First-principles data

Task: estimate the harmonic transition-state theory on rev-vdW-DF2 result for the reaction NbBr5* → NbBr4* + Br* on Si-terminated NbSi2(10-12) precovered with 13.7 Si per nm² (1.53 nm² cell) (remark: this method missed its lab check on clean surfaces' barriers; the surface itself rearranges; the layer has a lower arrangement that the search missed; the barrier may be too high, as the path starts above the reactants' lowest state; may be too fast, as any rise to the separated fragments isn't counted).
Answer: log10 of the forward rate constant in s⁻¹ (200 °C) 6.3, log10 of the forward rate constant in s⁻¹ (300 °C) 7.5 and log10 of the forward rate constant in s⁻¹ (400 °C) 8.3

Task: estimate the harmonic transition-state theory on RPBE//rev-vdW-DF2 result for the reaction MoO2(acac)2* + O* → MoO2(CH3C(O)CHC(CH2)O)(acac)* + OH* on Mo(321) precovered with 7.8 O per nm² (1.67 nm² cell, acac: acetylacetonate) (remark: the layer rearranges into a higher form than its reference, and a lower one may exist; no saddle, and the path may rise further; may be too fast, as any rise to the separated fragments isn't counted).
Answer: log10 of the forward rate constant in s⁻¹ (200 °C, per site at unit coverages) -10.2, log10 of the forward rate constant in s⁻¹ (300 °C, per site at unit coverages) -6.7 and log10 of the forward rate constant in s⁻¹ (400 °C, per site at unit coverages) -4.2

Task: estimate the harmonic transition-state theory on optB88-vdW//rev-vdW-DF2 result for SiH3SiH2(ads) → SiH3(ads) + SiH2(ads) on NiSi(010) (Ni–Si termination, axis order b < a < c) (remark: the same calculation in rev-vdW-DF2 missed its lab check on barriers; further bonds break past the saddle).
Answer: log10 of the forward rate constant in s⁻¹ (200 °C) 9.8, log10 of the forward rate constant in s⁻¹ (300 °C) 10.4 and log10 of the forward rate constant in s⁻¹ (400 °C) 10.7

Q: What does harmonic transition-state theory on RPBE//rev-vdW-DF2 give for decomposition of adsorbed CCCHC(O)CO to adsorbed CCCHCO and adsorbed CO on the Rh(100) surface?
A: The log10 of the forward rate constant in s⁻¹ (200 °C) is 11.2, the log10 of the forward rate constant in s⁻¹ (300 °C) is 11.6, the log10 of the forward rate constant in s⁻¹ (400 °C) is 11.9 and the log10 of the backward rate constant in s⁻¹ (300 °C, per site at unit coverages) is 0.4.

Task: estimate the harmonic transition-state theory on r²SCAN+rVV10//rev-vdW-DF2 result for the reaction HfCp(NH)Cl3* → HfCp(NH)Cl2* + Cl* on Hf/N-terminated HfN(100) (remark: the same calculation in rev-vdW-DF2 missed its lab check on barriers; the saddle has no imaginary mode on a rigid slab).
Answer: log10 of the forward rate constant in s⁻¹ (200 °C) 6.1, log10 of the forward rate constant in s⁻¹ (300 °C) 7.3, log10 of the forward rate constant in s⁻¹ (400 °C) 8.1 and log10 of the backward rate constant in s⁻¹ (300 °C, per site at unit coverages) 6.6

Task: estimate the harmonic transition-state theory on RPBE//rev-vdW-DF2 result for the reaction AlH3Cl* + Cu* → AlH2Cl* + CuH* on Al/Cu-terminated η2-CuAl(001) (axes b < c < a) (remark: no saddle was found on the path).
Answer: log10 of the forward rate constant in s⁻¹ (200 °C, per site at unit coverages) 6.4, log10 of the forward rate constant in s⁻¹ (300 °C, per site at unit coverages) 7.6, log10 of the forward rate constant in s⁻¹ (400 °C, per site at unit coverages) 8.4 and log10 of the backward rate constant in s⁻¹ (300 °C, per site at unit coverages) 4.5

Task: estimate the harmonic transition-state theory on RPBE//rev-vdW-DF2 result for the reaction HCl* → Cl* + H* on Si-terminated TaSi2(10-12) precovered with 5.9 Si per nm² (1.53 nm² cell) (remark: the search may have missed a lower arrangement of the layer).
Answer: log10 of the forward rate constant in s⁻¹ (200 °C) 10.4, log10 of the forward rate constant in s⁻¹ (300 °C) 10.6, log10 of the forward rate constant in s⁻¹ (400 °C) 10.7, log10 of the backward rate constant in s⁻¹ (300 °C, per site at unit coverages) 2.0 and log10 of the reaction probability per collision from the gas (300 °C) -3.9

Q: What does harmonic transition-state theory on rev-vdW-DF2 give for the reaction Ir(Me-amd)(CO)2* → Ir(CO)2* + Me-amd* on Ir(111) precovered with 6.2 CH3 per nm² (1.61 nm² cell, Me-amd: N,N'-dimethylacetamidinate) (remark: this method missed its lab check on clean surfaces' barriers; a lower path may have been missed; the saddle is mainly another motion than the bond's breaking; may be too fast, as any rise to the separated fragments isn't counted)?
A: The log10 of the forward rate constant in s⁻¹ (200 °C) is -1.2, the log10 of the forward rate constant in s⁻¹ (300 °C) is 1.0, the log10 of the forward rate constant in s⁻¹ (400 °C) is 2.6 and the log10 of the reaction probability per collision from the gas (300 °C, if the layer doesn't block it) is -4.9.

Task: estimate the harmonic transition-state theory on r²SCAN+rVV10//rev-vdW-DF2 result for the reaction Ru(C2H5)Cp(CO)2* + O* → Ru(C2H4)Cp(CO)2* + OH* on Ru(0001) precovered with 7.5 O per nm² (1.59 nm² cell) (remark: the same calculation in rev-vdW-DF2 missed its lab check on clean surfaces' barriers; an adsorbed state may be short-lived; may be too fast, as any rise to the separated fragments isn't counted).
Answer: log10 of the forward rate constant in s⁻¹ (200 °C, per site at unit coverages) -4.2, log10 of the forward rate constant in s⁻¹ (300 °C, per site at unit coverages) -1.1 and log10 of the forward rate constant in s⁻¹ (400 °C, per site at unit coverages) 1.0

Task: estimate the harmonic transition-state theory on RPBE//rev-vdW-DF2 result for the reaction Al(C2H5)(EtCp)* → Al(C2H5)* + (EtCp)* on Al-terminated Ni2Al3(10-11) (remark: an adsorbate's ring lies on the surface, and has nearly left its metal; the saddle has no imaginary mode on a rigid slab; the barrier may be too low, as DFT didn't follow the whole path).
Answer: log10 of the forward rate constant in s⁻¹ (200 °C) 12.6, log10 of the forward rate constant in s⁻¹ (300 °C) 12.6 and log10 of the forward rate constant in s⁻¹ (400 °C) 12.6

Task: estimate the harmonic transition-state theory on RPBE//rev-vdW-DF2 result for SiH3N(C(CH3)(NCH3))(CH3)* → Me-amd* + SiH3* on the Co/Si-terminated CoSi2(110) surface (Me-amd: N,N'-dimethylacetamidinate) (remark: it probably has a faster way to split; DFT didn't follow the whole path; the reactant is unbound in this method, so this means little).
Answer: log10 of the forward rate constant in s⁻¹ (200 °C) 11.4, log10 of the forward rate constant in s⁻¹ (300 °C) 11.6 and log10 of the forward rate constant in s⁻¹ (400 °C) 11.7

Task: estimate the harmonic transition-state theory on r²SCAN+rVV10//rev-vdW-DF2 result for SiCl4* → SiCl3* + Cl* on Si-terminated Mo3Si(110) with 8.9 Si/nm² preadsorbed (1.35 nm² cell) (remark: the same calculation in rev-vdW-DF2 missed its lab check on clean surfaces' barriers; may be too fast, as any rise to the separated fragments isn't counted).
Answer: log10 of the forward rate constant in s⁻¹ (200 °C) -0.6, log10 of the forward rate constant in s⁻¹ (300 °C) 1.7, log10 of the forward rate constant in s⁻¹ (400 °C) 3.2 and log10 of the reaction probability per collision from the gas (300 °C) -10.1

Q: What does harmonic transition-state theory on RPBE//rev-vdW-DF2 give for the reaction WF6* + H* → WF5* + HF* on Si-terminated tetragonal WSi2(112) precovered with 7.2 H per nm² (1.24 nm² cell) (remark: the layer rearranges into a higher form than its reference, and a lower one may exist; only an estimate, as no saddle converged; may be too fast, as any rise to the separated fragments isn't counted)?
A: The log10 of the forward rate constant in s⁻¹ (200 °C, per site at unit coverages) is -7.4, the log10 of the forward rate constant in s⁻¹ (300 °C, per site at unit coverages) is -3.4 and the log10 of the forward rate constant in s⁻¹ (400 °C, per site at unit coverages) is -0.6.

Q: What does harmonic transition-state theory on rev-vdW-DF2 give for SiClF3(ads) → SiClF2(ads) + F(ads) on Ti5Si3(0001) with mixed Si/Ti termination (remark: this method missed its lab check on barriers; the program warned about an electronic state; the barrier may be too low, as DFT didn't follow the whole path)?
A: The log10 of the forward rate constant in s⁻¹ (200 °C) is 11.8, the log10 of the forward rate constant in s⁻¹ (300 °C) is 12.0, the log10 of the forward rate constant in s⁻¹ (400 °C) is 12.1, the log10 of the backward rate constant in s⁻¹ (300 °C, per site at unit coverages) is -1.1 and the log10 of the reaction probability per collision from the gas (300 °C) is 0.0.

Task: estimate the harmonic transition-state theory on optB88-vdW//rev-vdW-DF2 result for the reaction Zr(cyclo[CCHCHCHCH])CpCl2* → ZrCpCl2* + cyclo[CCHCHCHCH]* on Al-terminated D023-ZrAl3(110) (remark: the same calculation in rev-vdW-DF2 missed its lab check on barriers).
Answer: log10 of the forward rate constant in s⁻¹ (200 °C) 8.8, log10 of the forward rate constant in s⁻¹ (300 °C) 9.5, log10 of the forward rate constant in s⁻¹ (400 °C) 10.0 and log10 of the backward rate constant in s⁻¹ (300 °C, per site at unit coverages) 8.7

Task: estimate the harmonic transition-state theory on r²SCAN+rVV10//rev-vdW-DF2 result for the reaction AlCl3I* → AlCl3* + I* on Al/Cu-terminated θ-CuAl2(101) (remark: the same calculation in rev-vdW-DF2 missed its lab check on barriers).
Answer: log10 of the forward rate constant in s⁻¹ (200 °C) 12.4, log10 of the forward rate constant in s⁻¹ (300 °C) 12.4, log10 of the forward rate constant in s⁻¹ (400 °C) 12.3 and log10 of the backward rate constant in s⁻¹ (300 °C, per site at unit coverages) 4.2

Task: estimate the harmonic transition-state theory on rev-vdW-DF2 result for SiHCl3* dissociation to SiCl3* + H* on the (112) face of Si-terminated tetragonal MoSi2 carrying 4.0 N(CH3)2 per nm² (1.24 nm² cell) (remark: this method missed its lab check on clean surfaces' barriers; the barrier may be too low, as DFT didn't follow the whole path; may be too fast, as any rise to the separated fragments isn't counted).
Answer: log10 of the forward rate constant in s⁻¹ (200 °C) 2.9, log10 of the forward rate constant in s⁻¹ (300 °C) 4.5, log10 of the forward rate constant in s⁻¹ (400 °C) 5.7 and log10 of the reaction probability per collision from the gas (300 °C, if the layer doesn't block it) -9.1

Q: What does harmonic transition-state theory on rev-vdW-DF2 give for the reaction H2* → 2 H* on Al-terminated γ-TiAl(110) precovered with 10.2 CH3 per nm² (1.37 nm² cell) (remark: this method missed its lab check on clean surfaces' barriers; the surface itself rearranges; the layer rearranges into a lower form than its reference; the layer has a lower arrangement that the search missed; counts from the reactant's rearranged layer; may include a further rebuilding of the surface)?
A: The log10 of the forward rate constant in s⁻¹ (200 °C) is -2.8, the log10 of the forward rate constant in s⁻¹ (300 °C) is -0.6, the log10 of the forward rate constant in s⁻¹ (400 °C) is 1.0 and the log10 of the backward rate constant in s⁻¹ (300 °C, per site at unit coverages) is -10.0.